Computed values

According to B3LYP-D4/C-PCM, the first transition state in the aqueous cleavage of the Si-Cl bond of SiCl3-Cl by water (3 further explicit waters, in pure water, associative path; at this point: Si-O forms) has a Si-Cl distance (bond to the leaving group) of 2.053 Å, a magnitude of the imaginary frequency of 112 cm-1, a Si-O distance (forming bond) of 2.518 Å and an angle between the forming bond and the bond to the leaving group of 78 degrees.

At the hybrid DFT (HSE06) level, Gd-doped wurtzite Al₀.₆₇Sc₀.₃₃N with Gd on 8.33% of cation sites (zero stress, one Al₂₈Sc₁₆Gd₄N₄₈ special quasirandom structure (SQS), single-domain) (remark: not checked against measurements) shows a piezoelectric constant e33 of 2.50 C/m², a piezoelectric constant e31 of -0.69 C/m², a piezoelectric constant e15 of -0.28 C/m² and a piezoelectric constant e31,f of a clamped film of -2.31 C/m².

At the scalar-relativistic r²SCAN level, an isolated pair of neutral Cl and Mo atoms (lowest electronic state found, relative to the separate atoms) (remark: not checked against measurements) shows an interaction energy (1.2 Å apart) of 47.79 eV, an interaction energy (1.3 Å apart) of 30.33 eV, an interaction energy (1.4 Å apart) of 18.87 eV, an interaction energy (1.5 Å apart) of 11.01 eV, an interaction energy (1.6 Å apart) of 5.638 eV and an interaction energy (1.8 Å apart) of -0.447 eV.

At the PBE0-D3(BJ)//ωB97X-D3(BJ) level, the InI + F channel of gas-phase InFI dissociation (remark: not checked against measurements) shows a bond dissociation energy at 0 K of 2.84 eV.

At the B3LYP-D4/C-PCM level, the first intermediate in the aqueous cleavage of the Si-O bond of Si(NHSiH3)(OSiH3)(OH)-OSiH3 (a cluster model of silicon oxynitride) by acid hydrolysis with H3O⁺ (3 further explicit waters, etchant at 1 mol/L, associative path; at this point: adduct) shows a Si-O distance (bond to the leaving group) of 1.637 Å.

At the HSE06 on r²SCAN geometries level, a Zn atom (bonded to 4 O; 3.88 Å from the defect) at an O vacancy holding two H (charge +2; as one H on metal and a hydroxyl; the missing O was bonded to 2 In, 1 Ga and 1 Zn; nearest metals Ga at 1.7 Å, Zn at 2.2 Å, In at 2.3 Å, In at 2.3 Å and In at 3.7 Å) in amorphous InGaZnO4 (cooled at 270 K/ps) (remark: such values missed their lab check; a learned potential made the glass) shows a quadrupole coupling C_Q of ⁶⁷Zn of 27.1 MHz.

According to optB88-vdW//rev-vdW-DF2, atomic P adlayer on Mo(110) (1.12 nm² of surface per periodic cell) (remark: at best metastable in rev-vdW-DF2; a forced packing, past saturation) has a mean formation energy per adsorbate (17.8 per nm², against PH3(g) and H2(g)) of -0.84 eV.

According to LAK on r²SCAN geometries, a Ga atom (bonded to 5 O; to 4 O without the defect; 2.48 Å from the defect) at interstitial H (charge -1; as a hydroxyl; nearest metals Ga at 2.5 Å, Ga at 2.6 Å, Zn at 2.7 Å, Zn at 2.7 Å and Zn at 3.0 Å) in amorphous In-Ga-Zn oxide (In:Ga:Zn = 2:1:2) (remark: such values missed their lab check; a learned potential made the glass; it may ionize in a larger cell; metals trap two of the electrons, and in HSE06 such forms are almost never as stable as charge +1; includes a lasting rearrangement of the glass) has a quadrupole coupling C_Q of ⁷¹Ga of 16.5 MHz.

According to r²SCAN with HSE06 band edges, lead on a lattice site in Si-I (best-case growth conditions for incorporation, μ_Pb = 0 eV and μ_Si = 0 eV with the elemental standard states as zero) (remark: not checked against measurements) has a formation energy with Fermi level at valence band top (charge 0) of 1.40 eV and a formation energy with Fermi level in mid gap of 1.40 eV.

According to PBEsol + Boltzmann transport with a constant relaxation time, tetragonal zirconium copper silicide (ZrCuSi₂) (space group P4/nmm) (structure optimized with r2SCAN) (remark: the same calculation in r2SCAN missed its lab check on Hall coefficients for a constant mean free path) has an ordinary weak-field Hall coefficient at 295 K (negative if electron-like) (field along a) of 4.63 ×10⁻¹⁰ m³/C, an ordinary weak-field Hall coefficient at 295 K (negative if electron-like) (field along c) of 0.288 ×10⁻¹⁰ m³/C and an ordinary weak-field Hall coefficient at 295 K (negative if electron-like) (averaged over directions) of 3.19 ×10⁻¹⁰ m³/C.

According to scalar-relativistic CCSD(T), an isolated system of one neutral boron atom and one neutral yttrium atom (lowest-lying state found, measured from the free-atom dissociation limit) (remark: not checked against measurements) has an interaction energy (0.125 Å apart) of 9166.9 eV, an interaction energy (0.15 Å apart) of 6615.7 eV, an interaction energy (0.2 Å apart) of 3839.1 eV, an interaction energy (0.25 Å apart) of 2487.9 eV, an interaction energy (0.3 Å apart) of 1706.1 eV and an interaction energy (0.35 Å apart) of 1185.4 eV.

At the scalar-relativistic r²SCAN level, an isolated pair of neutral Sb and Os atoms (lowest electronic state found, spin-unrestricted) (remark: spin-contaminated, so the true ground state's may differ) shows a net number of unpaired spins (0.45 Å apart) of 1, a net number of unpaired spins (0.5 Å apart) of 1 and a net number of unpaired spins (2.2 Å apart) of 1.

At the PBEsol on r²SCAN+rVV10 geometries level, the 180° domain wall on (11-20) in wurtzite Al0.625Sc0.375N (the armchair inversion boundary, one random arrangement of 240 sites) (remark: not checked against measurements) shows a wall energy of 182 mJ/m² and a mean barrier for the wall to move one step, held flat of 132 mJ/m².

According to r²SCAN+rVV10//rev-vdW-DF2, the reaction PF* → F* + P* on Rh(111) (remark: not checked against measurements; the slab's lower magnetic state isn't used) has a reaction energy (each species adsorbed separately) of 0.44 eV.

At the r²SCAN + transition-state theory with r²SCAN vibrations level, tetragonal intermetallic Al₃Ti (space group I4/mmm) (off-stoichiometric, +0.2 at.% Al, Strukturbericht D0_22) (remark: this method missed its lab check on diffusion in compounds; a lower path may exist) shows a Arrhenius activation energy at 300 °C of the net-transport (not tracer) diffusivity of Ti (along c) of 4.82 eV, a log10 of the net-transport (not tracer) diffusivity of Ti in cm²/s at 100 °C (along c) of -66.4, a log10 of the net-transport (not tracer) diffusivity of Ti in cm²/s at 300 °C (along c) of -43.8, a log10 of the net-transport (not tracer) diffusivity of Ti in cm²/s at 400 °C (along c) of -37.5, a prefactor of the net-transport (not tracer) diffusivity of Ti (along c) of 0.03 cm²/s and an activation volume of the net-transport (not tracer) diffusivity of Ti (along c) of 1.21 atomic volumes.

At the B2GP-PLYP-D3(BJ)//ωB97X-D3(BJ) level, gaseous SeHMe (name: hydrido(methyl)selenium) (remark: not checked against measurements; the ion is at best metastable) shows an adiabatic electron affinity (the anion is in loosely held pieces) of -0.48 eV.

At the LAK on r²SCAN geometries level, an O atom (bonded to 2 In and 2 Ga at 1.91 to 2.19 Å) in amorphous In-Ga-Zn oxide (In:Ga:Zn = 3:1:1) (defect-free, quenched sample 1) (remark: such values missed their lab check; a learned potential made the glass) shows a quadrupole coupling C_Q of ¹⁷O of -2.17 MHz.

At the HSE06 ΔSCF on r²SCAN geometries level, an O atom (of a hydroxyl; neighbours In at 2.23 Å (which has 6 O), In at 2.28 Å (6 O), In at 2.29 Å (6 O); H at 0.986 Å; 0.99 Å from the defect) at interstitial H (charge +1; as a hydroxyl; nearest metals In at 2.9 Å, In at 2.9 Å, In at 2.9 Å, In at 3.1 Å and In at 3.1 Å) in amorphous In2O3 (remark: a learned potential made the glass; without the cell's charged background, about 0.2 eV higher per unit of positive charge) shows a core-level O 1s binding-energy shift (relative to its element's mean in the defect-free film) of 1.89 eV.

According to LAK on r²SCAN geometries, a Ga atom (bonded to 4 O; 3.44 Å from the defect) at an O vacancy holding one H (charge -1; as H on metal; the missing O was bonded to 1 In, 1 Ga and 1 Zn; nearest metals Zn at 1.8 Å, In at 2.3 Å, Ga at 2.8 Å, Zn at 3.2 Å and Ga at 3.5 Å) in non-crystalline In–Ga–Zn oxide with [In]:[Ga]:[Zn] = 1:3:2 (remark: such values missed their lab check; a learned potential made the glass; metals trap two of the electrons, and in HSE06 such forms are almost never as stable as charge +1; includes a lasting rearrangement of the glass; the sign means little, as η is near 1) has a quadrupole coupling C_Q of ⁷¹Ga of 6.0 MHz.

At the transition-state theory on r²SCAN+rVV10 level, the reaction O-H* + Ru(acac)3 → O-Ru(acac)2* + Hacac (Ru(acac)3 = tris(acetylacetonato)ruthenium) at a full inhibitor layer of acetic acid (bound by AcOH + OH* → C2H3O2* + H2O; 3.4 per nm²) on amorphous SiO₂ surface with an OH density of 4.1 nm⁻² (1.45 nm² supercell, gas pressure 10 Pa) (remark: not checked against measurements; an unconfirmed saddle; crowded by its periodic images; one patch of a glass that a learned potential made; the slab has a lower form; with estimated vibrations) shows a Arrhenius activation energy of the reaction from the adsorbed state (250 °C) of 2.38 eV, a log10 of the prefactor of the reaction from the adsorbed state in s⁻¹ (250 °C) of 10.5 and a log10 of the rate constant of the reaction from the adsorbed state in s⁻¹ (250 °C) of -12.4.

At the ωB97M-V/C-PCM//B3LYP-D4 level, the aqueous cleavage of the Si-Si bond of SiH2(OH)-SiH2CH3 (a cluster model of carbon-doped silicon) by HF2⁻ (3 additional explicit water molecules, 1 M etchant, associative mechanism) (remark: this method missed its lab check; the change with temperature is unreliable) shows a log10 of the Eyring rate per bond in s⁻¹ (80 °C, 1 mol/L of etchant) of -1.9.

At the harmonic transition-state theory on rev-vdW-DF2 level, *Ni(NO) → *Ni + *NO on Ni(111) (remark: this method missed its lab check on barriers) shows a log10 of the backward rate constant in s⁻¹ (300 °C, per site at unit coverages) of 10.8.

According to RPBE-D3//r²SCAN+rVV10, HfBr₄ on an a-Al₂O₃ surface with an OH density of 7.2 nm⁻² (undissociated, 0.90 molecules/nm²) (remark: not checked against measurements; one small patch, and a learned potential made the glass; the surface is metastable, as it has a lower form; a bond of the surface opens) has an adsorption energy (negative if bound) of -1.83 eV.

At the rev-vdW-DF2 on r²SCAN+rVV10 geometries level, the reaction Si-O + H2O → Si-OH + H-O of one molecule with one Si-O bond in amorphous Si₂₈B₆P₄O₇₅ (BPSG, 3 B : 2 P : 14 Si) (at the bond giving the lowest saddle point located) (remark: barely checked against measurements; the glass is a bond-switching model; probably about 0.2 eV too low, to judge by coupled cluster on molecules; the molecule may have easier ways to react) shows an activation barrier (from the molecule's lowest state beside the bond) of 1.24 eV.